{"formula": "CuPt-ordered InGaSb2", "sg": "R3m", "case": "(11-20) surface, 11.4 Å thick", "xc": "PBE+D3", "remark": "doubtful: it includes the strain energy of another functional's geometry", "surface energy [J/m²]": 0.52}
{"formula": "ZnSiN2 (zinc silicon nitride)", "sg": "R-3m", "case": "(11-20) surface, 7.1 Å thick", "xc": "RPBE", "remark": "doubtful: it includes the strain energy of another functional's geometry", "surface energy [J/m²]": 2.06}
{"formula": "Ta2Nb4C3", "sg": "C2/m", "case": "(110) surface, 8.9 Å thick", "xc": "PET-OMAD-S (machine-learned potential)", "surface energy [J/m²]": 2.99}
{"formula": "cubic dimagnesium stannide", "case": "(111) surface, 7.8 Å thick", "xc": "PBEsol", "surface energy [J/m²]": 0.52}
{"formula": "Ru2CuAl6", "sg": "C2/m", "case": "(100) surface, 12.5 Å thick", "xc": "WC", "remark": "doubtful: it includes the strain energy of another functional's geometry", "surface energy [J/m²]": 1.76}
{"formula": "CsCl-type ruthenium monosilicide", "case": "(110) surface, 4.2 Å thick", "xc": "PBE", "surface energy [J/m²]": 1.78}
{"formula": "α-dititanium trioxide", "case": "(0001) surface, 6.9 Å thick", "xc": "PBE", "remark": "doubtful: it includes the strain energy of another functional's geometry", "surface energy [J/m²]": 1.59}
{"formula": "PdBiSb", "sg": "P-1", "case": "(001) surface, 19.0 Å thick", "xc": "WC", "remark": "doubtful: it includes the strain energy of another functional's geometry", "surface energy [J/m²]": 0.45}
{"formula": "Mg2Hg", "sg": "Pnma", "case": "(100) surface, 6.1 Å thick", "xc": "MACE-MPA-0 (machine-learned potential)", "surface energy [J/m²]": 0.59}
{"formula": "ScTaGe4", "sg": "F222", "case": "(110) surface, 8.9 Å thick", "xc": "PET-OMat-S (machine-learned potential)", "surface energy [J/m²]": 1.41}
{"formula": "Hf2TiC3", "sg": "Immm", "case": "(001) surface, 19.1 Å thick", "xc": "PBE", "remark": "doubtful: it includes the strain energy of another functional's geometry", "surface energy [J/m²]": 3.52}
{"formula": "GaBSb2", "sg": "R3m", "case": "(11-20) surface, 6.0 Å thick", "xc": "r2SCAN", "surface energy [J/m²]": 0.50}
{"formula": "In3P2As", "sg": "P3m1", "case": "(11-20) surface, 8.4 Å thick", "xc": "PBEsol", "surface energy [J/m²]": 0.61}
{"formula": "AlTaCSi", "sg": "R3m", "case": "(11-20) surface, 6.1 Å thick", "xc": "PET-OMat-S (machine-learned potential)", "surface energy [J/m²]": 1.62}
{"formula": "Mo2Ni3P", "sg": "P63/mmc", "case": "(10-10) surface, 8.1 Å thick", "xc": "PET-OMat-S (machine-learned potential)", "surface energy [J/m²]": 2.34}
{"formula": "C54 titanium disilicide", "sg": "Fddd", "case": "(100) surface, 4.8 Å thick", "xc": "PET-OMAD-S (machine-learned potential)", "surface energy [J/m²]": 2.21}
{"formula": "Al2Cu", "sg": "Immm", "case": "(110) surface, 6.8 Å thick", "xc": "MACE-MPA-0 (machine-learned potential)", "surface energy [J/m²]": 0.64}
{"formula": "TiSi (titanium monosilicide)", "sg": "Cmmm", "case": "(010) surface, 4.2 Å thick", "xc": "r2SCAN", "surface energy [J/m²]": 1.06}
{"formula": "TaW2Mo2", "sg": "C2/m", "case": "(100) surface, 6.5 Å thick", "xc": "EAM (force field)", "surface energy [J/m²]": 2.92}
{"formula": "zinc-blende CuCl", "sg": "F-43m", "case": "(110) surface, 16.8 Å film", "xc": "PBE+D3", "remark": "doubtful: it includes the strain energy of another functional's geometry", "surface energy [J/m²]": 0.17}
{"formula": "wurtzite indium monophosphide", "sg": "P63mc", "case": "(11-20) surface, 8.4 Å thick", "lab value": "InP (F-43m): surface energy = 0.86 J/m² ((110) face, fracture surface energy)", "xc": "PBE", "surface energy [J/m²]": 0.52}
{"formula": "delta-tungsten mononitride", "sg": "P-6m2", "case": "(11-20) surface, 10.0 Å thick", "xc": "MACE-MPA-0 (machine-learned potential)", "surface energy [J/m²]": 2.25}
{"formula": "Mg3Zn2O5", "sg": "Immm", "case": "(010) surface, 6.4 Å thick", "xc": "rigid-ion Morse (force field)", "surface energy [J/m²]": 1.07}
{"formula": "MgO (magnesium monoxide)", "sg": "Fm-3m", "case": "(001) surface, 6.2 Å thick", "lab value": "surface energy = 1.15 J/m² ((001) face, extrapolated to 0 K)", "xc": "SevenNet-l3i5+D3(BJ) (machine-learned potential)", "surface energy [J/m²]": 1.32}